cyclo[C(C)CCHC(CC)CHCH] adsorbed on Ru(0001) precovered with 9.8 O per nm², in-plane cell area 1.02 nm² | RPBE//rev-vdW-DF2 (remark: the same calculation in rev-vdW-DF2 missed its lab check on clean surfaces; the layer rearranges into a higher form than its reference, and a lower one may exist) | E_f (vs. CH₄(g), H₂(g)) 16.93 eV | change in adsorbate binding energy from the clean surface (positive = weakened, negative = strengthened) 3.69 eV
substitutional Ga at the Nb site 4.1 Å below the Si-terminated NbSi₂(101̄2) surface | rev-vdW-DF2 (remark: this method missed its lab check on pure metals) | energy change on replacing one niobium atom with gallium drawn from gaseous GaH₃ less 3/2 H₂, the removed atom going to solid niobium 2.34 eV
silanol-terminated SiO₂ (α-cristobalite, (101) face) with 4.9 single ≡Si–OH sites per nm², N atom (in CH5AlN; bonded to 2 H and Al; accepting an H bond from O) of the adsorbed product of the step O-AlMe2* + NH3 → O-AlMe(NH2)* + CH4 (earlier: AlMe3 monomer binds at O-H and loses Me as CH4), adsorption density 0.61 nm⁻² | r2SCAN ΔSCF on r2SCAN+rVV10 geometries (remark: its lab check passed, but had no case like this; the product may have lower forms) | N 1s binding energy (referenced to the vacuum level of the adsorbate-free surface, calibrated to one measured line) 403.96 eV
aqueous conversion of [Zr(H2PO2)(OH)3(H2O)2] (distorted octahedral, singlet, ligand bound by 1 O) to [Zr(H2PO2)(OH)3(H2O)] (trigonal bipyramidal, singlet, ligand bound by 1 O), balanced by liquid water; ligand, in any protonation state: hypophosphite | ωB97M-V/SMD//B3LYP-D4 with no outer waters (remark: not checked against measurements) | standard-state Gibbs free energy change (25 °C) 25.4 kJ/mol
a free-standing (011) film of 6 cation layers cut from polar orthorhombic (Pca21) HfO2, polar axis c, with 3 H2O taken up on each face and 1 × (H⁺ taken off on the positive face and H⁺ added on the negative face) per 37 Å² cell | r2SCAN+rVV10 (remark: not checked against measurements) | average bond distance in metal layer 1 counting from the positively polarised surface 2.106 Å | average bond distance in metal layer 2 counting from the positively polarised surface 2.141 Å | average bond distance in metal layer 3 counting from the positively polarised surface 2.129 Å | average bond distance in metal layer 4 counting from the positively polarised surface 2.132 Å | average bond distance in metal layer 5 counting from the positively polarised surface 2.131 Å | average bond distance in metal layer 6 counting from the positively polarised surface 2.109 Å
wurtzite GaN co-doped with Mg (16.7% of cation sites) and Ta (8.33% of cation sites), cell and ions relaxed to zero stress, single Ga₃₆Mg₈Ta₄N₄₈ SQS cell | r2SCAN (remark: the same calculation in r2SCAN+rVV10 missed its lab check) | high-frequency relative permittivity ε_∞ perpendicular to c 5.47 | high-frequency dielectric constant parallel to the c axis 5.63
Si_Co substitution at the CSL Σ5 (310)[001] symmetric tilt boundary in CaF2-structured CoSi₂, 0.89 nm² per antisite atom | RPBE (remark: not checked against measurements; the host has moments that may be an artifact; the fracture surfaces are metastable) | Rice-Wang strengthening energy per antisite atom (positive = strengthening, negative = embrittling), antisite atom at its most stable site on either fracture surface -0.93 eV
Ti(N(CH3)2)2 adsorbed on Si/Ti-terminated Ti5Si3(0001) | r2SCAN+rVV10//rev-vdW-DF2 (remark: the same calculation in rev-vdW-DF2 missed its lab check; run without spin, with rev-vdW-DF2's change with spin added; the program warned about an electronic state) | energy of formation from Ti(s), CH₄(g), NH₃(g) and H₂(g) 0.77 eV
a-InGaZnO (In:Ga:Zn = 2:2:1), Ga atom (bonded to 4 O at 1.81 to 1.86 Å), defect-free, melt-quenched sample 1 | r2SCAN with semicore states (remark: such values missed their lab check; a learned potential made the glass; the sign means little, as η is near 1) | NQCC C_Q for Ga-71 19.6 MHz
a Ge dangling bond (backed by three Ge) with added F near the interface of nitrided GeO2 on Ge(001), 0.9 Å into the Ge from interface 1 | r2SCAN (remark: one site in one model; the site was built around H, so may be tight; a lower structure may be missing; not checked against measurements) | binding energy E_b (> 0 if bound) with respect to the F interstitial 7.0 Å deep in Ge, for E_F at the Ge VBM 1.52 eV | energy released on capture of an interstitial F atom from 7.0 Å inside the Ge with the Fermi level midway between the VBM and CBM of Ge 1.26 eV | binding energy with respect to the fluorine interstitial 7.0 Å deep in the germanium (positive when bound) for a Fermi level at the germanium conduction band edge 1.00 eV
lutetium-doped wurtzite AlN (8.33% of cation sites), (0001) film, equibiaxial strain -2%, one SQS realization (Al₄₄Lu₄N₄₈), lowest unconstrained path found for polarization switching in 48 f.u. | LDA (remark: not checked against measurements) | polarisation switching barrier 86.6 meV per formula unit
a-InGaZnO₄ at a low density of 5.53 g/cm³, Zn atom (bonded to 4 O at 1.92 to 2.09 Å), defect-free, melt-quenched sample 3 | r2SCAN with semicore states (remark: such values missed their lab check; a learned potential made the glass) | C_Q(⁶⁷Zn) 23.9 MHz
polar orthorhombic (Pca21) HfO₂ with Ca on 3.12% of the cation sites and compensating vacancies on 1.56% of the O sites, (111) film, +3% biaxial strain, Hf₃₁CaO₆₃ SQS cell, homogeneous polarization switching via the tetragonal phase | r2SCAN+rVV10 (remark: the tetragonal structure is no minimum here, so the path may pass by others) | average volume per cation in the transition-state structure 34.06 Å^3 | theoretical band gap (at the transition state) 4.48 eV
Ni₂Si (space group #62), (011)-oriented single crystal, current in the (011) plane at 90° to [100], completely diffuse boundary scattering at the surfaces | r2SCAN + a Boltzmann size-effect model (remark: not checked against measurements; its bulk resistivity comes from a calculation that missed its lab check) | thin-film resistivity at 295 K and 5 nm thickness 32.7 micro-ohm cm | thin-film resistivity at 295 K and 10 nm thickness 26.2 micro-ohm cm | thin-film resistivity at 295 K and 20 nm thickness 22.7 micro-ohm cm
zinc-blende GaP (space group F-43m), Cr on Ga's site | r2SCAN with HSE06 band edges (remark: a charge may not be stable; this method missed its lab check) | q_min (lowest stable charge state) -2 e
bare, unpassivated (1̄11) surface of the monoclinic polymorph of ZrO₂, C atom (bonded to 3 H and N; one of 5 alike) of intact adsorbed HfCp(NMe2)3, adsorption density 0.75 nm⁻² | HSE06 ΔSCF on r2SCAN+rVV10 geometries (remark: not checked against measurements) | C 1s core-level shift relative to C bonded to 3 H and one N in gas-phase CpHf(NMe2)3 -0.49 eV
bare Cu(111) versus amorphous HfO2 with 6.7 OH per nm², initial uptake of dichlorobis(cyclopentadienyl)hafnium after the inhibitor butanethiol (100 Pa; a layer with a one-molecule gap in each cell wherever it stays), precursor at 10 Pa | transition-state theory on r2SCAN+rVV10 (no better than guessing on published processes) (remark: this method missed its lab check on sticking probabilities; first steps on ideal surfaces, not a film's selectivity; one patch of a glass that a learned potential made; the limits are for a further step that takes 1 s or no time; this approach missed its lab check on selectivity; uptake on Cu(111) is rough; uptake on HfO2 is rough) | lower limit of log10 of the uptake-rate ratio Cu(111)/HfO₂ at 150 °C -30.0 | lower limit of log10 of the uptake-rate ratio Cu(111)/HfO₂ at 250 °C -27.1 | log10(uptake rate on Cu(111) / uptake rate on HfO₂) at 150 °C, upper limit -27.1 | log10(uptake rate on Cu(111) / uptake rate on HfO₂) at 250 °C, upper limit -22.4
Zn(C2H5)2 adsorbed on Rh(111) precovered with 6.0 Cl per nm², 1.01 nm² cell | optB88-vdW//rev-vdW-DF2 (remark: the same calculation in rev-vdW-DF2 missed its lab check on clean surfaces) | binding energy to the surface (negative if bound) -0.93 eV
α-Al₂O₃(0001) hydroxylated to 15.3 bridge-bonded OH per nm², ordered monolayer of the aminosilane C14H16F17NSi (O-H* + R-SiMe2(NMe2) → O-SiMe2R* + HNMe2, R = 1H,1H,2H,2H-perfluorodecyl) | r2SCAN+rVV10 on rev-vdW-DF2 geometries (remark: this kind of calculation missed its lab check) | most stable coverage by energy per molecule (among 2.04, 2.56 and 3.41) 2.04 molecules/nm²
clean Si(100)-p(2×2) buckled-dimer surface after addition of 13.5 F atoms per nm², recoil ejection of SiF3 from the surface, SiF₃ with 1 Si-Si bond to the surface given a translational kick straight out along the normal, its Si starting 1.24 Å under the highest atom, in a 1.18 nm² cell at 0 K | r2SCAN+rVV10 on r2SCAN geometries (remark: the same calculation in r2SCAN missed its lab check on differences between elements' cohesive energies) | rigid separation energy of neutral SiF₃ from the surface (no atoms relaxed) 3.40 eV
neutral F atom interacting with a neutral Sn atom in vacuum, lowest potential curve found, separated-atom asymptote set to zero | scalar-relativistic r2SCAN (remark: not checked against measurements) | interatomic potential energy U(r) at r = 1.1 Å 43.21 eV | interatomic potential energy U(r) at r = 1.2 Å 23.78 eV | interatomic potential energy U(r) at r = 1.3 Å 11.69 eV | interatomic potential energy U(r) at r = 1.4 Å 4.307 eV | interatomic potential energy U(r) at r = 1.5 Å -0.103 eV | interatomic potential energy U(r) at r = 1.6 Å -2.662 eV
gas-phase reaction SiH3CH2CHCH2 → CH3CHCH2 + SiH2 | PBE0-D3(BJ) | transition-state imaginary frequency, given as a positive number 1113 cm⁻¹ | d(Si–H) at the transition state for the bond being cleaved 1.51 Å | d(Si–C) at the transition state for the bond being cleaved 2.325 Å | TS C···H distance (bond formation) 1.572 Å
β-ZrF4(100), reaction Zr* + 4 F* + 3 SiH4(g) → Zr vacancy + ZrH3F(g) + 3 SiH3F(g) at a top Zr atom (originally bonded to 6 F), 1.54 nm² cell | rev-vdW-DF2//r2SCAN+rVV10 (remark: r2SCAN+rVV10 missed its lab check on which materials etch) | overall reaction energy per removed atom 6.26 eV
pristine Pt(111), butanal adsorbed, 1.07 nm² supercell, gas pressure 10 Pa | transition-state theory on r2SCAN+rVV10 (remark: its electronic state is in doubt) | log10 θ_eq of the intact molecule at 250 °C, neglecting reactions -5.2